Calculated properties

crystal & functional & remark & migration barrier of the pair of substitutional S and a vacancy on Ag sites [eV] & migration barrier of the S interstitial or interstitialcy [eV] \\
\hline
S diffusion in bulk fcc Ag & DFT (PBEsol) & the same calculation in r2SCAN missed its lab check & 0.61 & 0.50 \\